{"formula": "layered hexagonal (held flat) AlN with Ca on 16.7% of the cation sites and Si on 16.7% of the cation sites", "case": "clamped to the wurtzite phase's (0001) plane at -2% biaxial strain, one quasi-random Al32Ca8Si8N48 cell", "xc": "DFT (PBEsol)", "remark": "not checked against measurements", "relative energy with respect to the wurtzite film [meV per formula unit]": 538.2}
{"formula": "(001)-oriented polar orthorhombic Hf0.5Zr0.5O2 (space group Pca2_1) between short-circuited (110)-oriented molybdenum electrodes", "case": "8 cation planes thick, ordered alloy, bcc Mo strained to fit the film, abrupt single-domain model, polarization counted from cubic fluorite, with 1/2 F added for each outermost cation at its top interface, at the top electrode", "xc": "PBEsol on r2SCAN+rVV10 geometries", "remark": "the same calculation in r2SCAN+rVV10 missed its lab check; includes any change in the interface's bonding", "change in electron Schottky barrier height on polarization reversal (P away from minus toward the electrode) [eV]": -0.47}
{"formula": "(101)-oriented alpha-cristobalite SiO2 with a silanol number of 4.9 OH/nm2 (all single silanols)", "case": "reaction O-InMe2* + H2O2 → O-InMe(OMe)* + H2O (oxidant's insertion; following O-H* + InMe3 → O-InMe2* + CH4; the grafted In is bonded to one O and one OH of the surface), slab area 1.63 nm² per cell", "xc": "r2SCAN+rVV10", "position of the slab's highest filled level on the vacuum scale prior to the reaction step [eV]": -6.59, "slab LUMO energy relative to vacuum before the reaction step [eV]": -1.40}
{"formula": "SiH2SiH2* → 2SiH2* step on Si-terminated Mo3Si(110) + 5.9 O/nm²", "case": "cell cross-section 1.35 nm^2", "xc": "optB88-vdW//rev-vdW-DF2", "remark": "the same calculation in rev-vdW-DF2 missed its lab check on clean surfaces' barriers; an adsorbate has partly split; the saddle has no imaginary mode on a rigid slab; the layer rearranges into a higher form than its reference, and a lower one may exist", "activation energy from the adsorbed reactant [eV]": 0.34}